DFT results

We ran DFT-r2SCAN on TiW3 (space group Fm-3m, no. 225) and found that its modulus of elasticity in shear is 89 GPa and its Young's modulus E is 241 GPa.
We ran DFT-r2SCAN on ScPtP (space group P-6m2, no. 187) and found that its modulus of elasticity in shear is 41 GPa and its Young's modulus E is 112 GPa.